DFT results

1. Si(100)-(2×1):F with one F on each dimer atom, etch step (*Si)2(*SiF)CF + F(g) → (*Si)2CF2 + *SiF• (F• breaking the C-Si dimer bond, from the C side; C in place of the reacting Si atom), lateral cell area of 1.18 nm²: rev-vdW-DF2//r2SCAN+rVV10 (remark: not checked against measurements; other bonds change too) energy of the product relative to the separated reactants -4.56 eV
2. amorphous LaAlO₃ network, reaction Al-O + H2 → Al-H + H-O of one molecule with one Al-O bond, one typical bond, r(Al–O) = 1.76 Å, CN(attacked Al) = 4 O, CN(leaving O) = 2 Al + 1 La, θ at O = 113°, 125° relative to the bond: PBE0-D3(BJ) on r2SCAN+rVV10 geometries (remark: the same calculation in r2SCAN+rVV10 missed its lab check on reaction energies; a learned potential made the glass; other bonds change too; the search is unsure in glasses with a metal; the attacked bond doesn't fully break) reaction energy relative to the gas-phase molecule and the pristine glass (negative = exothermic) 1.41 eV
3. reaction SiH₃CH₃* → SiH₂CH₃* + H* on Si-terminated PtSi(011) (axes b < a < c) precovered with 5.1 F per nm², simulation cell of 1.58 nm² in the surface plane: optB88-vdW//rev-vdW-DF2 (remark: not checked against measurements; it may split as it lands) energy change of the surface reaction, each species adsorbed on its own 0.07 eV
4. densified a-SiO₂, reaction Si-O + HCl → Si-Cl + H-O of one molecule with one Si-O bond, one scissile bond of 1.64 Å selected for a low-lying transition state, with 4 O around the target Si and 2 Si around the leaving O, whose other bond is at 133° to it: r2SCAN on r2SCAN+rVV10 geometries (remark: the same calculation in r2SCAN+rVV10 missed its lab check on reaction energies; the glass is a bond-switching model) reaction energy relative to the gas-phase molecule and the pristine glass (negative = exothermic) 0.66 eV
5. reaction Hf(CH3)2(Cp)* → Hf(CH3)(Cp)* + CH3* on Hf/N-terminated HfN(100): RPBE//rev-vdW-DF2 (remark: this method puts whole depositions too far uphill) energy change of the surface reaction, each species adsorbed on its own -0.03 eV
6. surface reaction CF₂CCHC(CF₂)OH* → CF₂CCHC(CF₂)O* + H* over θ-CuAl₂(101) (Al/Cu termination): r2SCAN+rVV10//rev-vdW-DF2 (remark: not checked against measurements) energy change of the surface reaction, each species adsorbed on its own -0.93 eV
7. bare β-Si3N4(0001), reaction Ti(NMe2)4 → Ti(NMe2)3* + NMe2* (dissociative adsorption), 1.50 nm² cell: rev-vdW-DF2//r2SCAN+rVV10 (remark: not checked against measurements; other bonds change too) E(product) − E(separated reactants) -6.40 eV
8. step in which adsorbed MoCl₄ and adsorbed SiCl₃ react to give adsorbed MoCl₃ and adsorbed SiCl₄ on Si-terminated Mo₅Si₃(110): optB88-vdW//rev-vdW-DF2 (remark: this method puts whole depositions too far uphill; a bond is so stretched that an adsorbate may be little more than its pieces) energy change of the surface reaction, each species adsorbed on its own 0.16 eV
9. the reaction CH2CHCH2* → CH2CHCH* + H* on Ni-terminated δ-Ni2Si(100) (axes b < a < c) precovered with 11.5 Si per nm², 1.05 nm² cell: r2SCAN+rVV10//rev-vdW-DF2 (remark: not checked against measurements; the surface itself rearranges; the layer rearranges into a higher form than its reference, and a lower one may exist) energy change of the surface reaction, each species adsorbed on its own 0.22 eV
10. SiH₂Cl₂* → SiH₂Cl* + Cl* step on a NiSi(111) slab with Ni/Si termination and 0.6 iPr-dad per nm² already adsorbed, 1.54 nm² cell, iPr-dad: 1,4-diisopropyl-1,4-diazabutadiene: RPBE//rev-vdW-DF2 (remark: not checked against measurements) energy change of the surface reaction, each species adsorbed on its own -1.19 eV
11. reaction Cu(P(CH3)3)(Cp)* → Cu(P(CH3)3)* + (Cp)* on Cu(111): optB88-vdW//rev-vdW-DF2 (remark: this method puts whole depositions too far uphill) energy change of the surface reaction, each species adsorbed on its own -0.21 eV
12. otherwise clean Si(001)-2×1 with a top layer of Ge, reaction Ga(C2H5)2* → GaC2H5* + H* + C2H4(g) (β-hydride elimination; the group's β H atom goes to a surface Ge atom that is three or more bonds from its site) at the two atoms of one dimer (Ge-Ga(C2H5)2 and Ge-H), periodic cell with a 2.36 nm² cross section: RPBE//r2SCAN+rVV10 (remark: not checked against measurements; the surface rearranged as it relaxed) energy of reaction including desorption of the gaseous product 0.27 eV, E_adsorbed products − E_reactants, before desorption 0.28 eV, volatile by-product desorption energy -0.01 eV